Simulation summary

Calculations on the reaction H(g) + H* → H2(g) (abstraction by a radical) at a surface N atom on H/InN(000-1) (0.75 ML H coverage, 1.30 nm² surface cell) with r²SCAN+rVV10 yield a TS distance between the two H atoms that become bonded of 0.86 Å, a d(N–H) at the TS (bond cleaved) of 1.37 Å and a lower limit of the transition-state imaginary frequency of 909 1/cm. Calculations on Zn diffusion along the Σ9 (114)[1-10] STGB in bcc Mo with RPBE (remark: the same calculation in r2SCAN missed its lab check) yield a migration energy of the Zn–vacancy pair on Mo sites along [1-10] of 1.09 eV, a migration energy of the Zn–vacancy pair on Mo sites along [22-1] of 1.43 eV, a migration activation energy E_m of interstitial(cy) Zn parallel to [1-10] of 0.93 eV and a migration activation energy E_m of interstitial(cy) Zn parallel to [22-1] of 1.79 eV. Calculations on the reaction SiH3CH3* → CH3* + SiH3* on Si-terminated HfSi(210) (axes b < c < a) with RPBE//rev-vdW-DF2 yield an activation energy from the adsorbed reactant of 1.29 eV and a TS energy vs. gas-phase reactant of 0.80 eV. Calculations on the dissociation step *SiH2(CH3)2 → *SiH2CH3 + *CH3 on the (110) facet of W with harmonic transition-state theory on RPBE//rev-vdW-DF2 (remark: it probably has a faster way to split) yield a 200 °C forward rate constant, log10(k/s⁻¹) of 8.3, a 300 °C forward rate constant, log10(k/s⁻¹) of 9.1, a 400 °C forward rate constant, log10(k/s⁻¹) of 9.7, a log10 of the reverse rate coefficient in s⁻¹ per surface site at 300 °C, for unit coverages of the reacting species of 4.3 and a log10 of the reactive sticking coefficient at 300 °C of 0.0. With HISS, we obtain for F on O's site in amorphous Ga2O3 (at an O site originally bonded to Ga at 1.84 Å, Ga at 1.84 Å, Ga at 1.91 Å) (remark: a learned potential made the glass; not checked against measurements; one site in one model; one of its charges may have a lower form; may include the glass's own relaxation; the ion has left its site, so it's more like an interstitial near a neutral vacancy; includes a lasting rearrangement of the glass) a (+/-) charge transition level below the CBM of 0.49 eV. Calculations on the etch step (*N)2(*NH)Si(OH) + H2O(g) + H2O(g) → (*N)(*NH)Si(OH)2 + *NH + H2O(g) (H2O breaking the Si-N back bond (to *N), with a second H2O as the proton's relay) on NH2/NH-terminated a-Si3N4 (4.3 NH2 nm⁻², 4.3 NH nm⁻²) (Si site with initial bond lengths Si-O 1.64 Å and Si-N 1.71, 1.79, 1.86 Å, breaking the 1.86 Å bond, 1.16 nm² cell) with HSE06-D3(BJ)//r²SCAN+rVV10 (remark: not checked against measurements; its edge-sharing tetrahedra may be unusually reactive; one patch of a glass that a learned potential made; one site of one small amorphous model; the surface is metastable, as it has a lower form) yield a net energy change from isolated reactants to isolated products of -1.77 eV. With ωB97M-V/SMD//B3LYP-D4, we obtain for the aqueous cleavage of the W-N bond of WO2(OH)-NHWO2OH (a cluster model of the oxidised surface of a nitride of W) by HF with H3O⁺ (3 further explicit waters, etchant at 1 mol/L, its parts already together, a path on which the metal first binds the new group) (remark: this method missed its lab check; includes the metal's uptake of water; the metal may hold too few waters; forms with a further bridge, which can be much lower, were left out) a G_rel of the reactant complex (RC) at 25 °C, with the infinitely separated reactants set to zero of -50.1 kJ/mol, a G(TS1) − G(separated reactants) for W–F bond formation with H transfer at 25 °C of -36.0 kJ/mol, a G(intermediate) − G(separated reactants) at 25 °C (bond intact, new non-aqua ligand on the metal) of -80.1 kJ/mol, a ΔG of TS2 vs. separated reactants (W–N cleavage, 25 °C) of -49.2 kJ/mol and a Gibbs free energy change from the separated reactants to the product complex at 25 °C of -147.7 kJ/mol. Calculations on aqueous-phase rupture of the Si–O linkage by the HF2⁻ ion in gallium silicate modeled as the cluster SiF3-OGa(OH)2(H2O) (1 M etchant, 3 more waters treated explicitly, associative channel) with r²SCAN-D4/SMD//B3LYP-D4 (remark: this method missed its lab check; the metal has fewer neighbors than in many solids, so may react far more easily than its film; the metal may hold too few waters; forms with a further bridge, which can be much lower, were left out) yield a free energy of activation ΔG_act (25 °C, max. rise from reactants or any prior minimum) of 48.7 kJ/mol and a common logarithm of the transition-state theory (TST) rate per bond per second in 1 molar etchant at 25 °C of 4.3.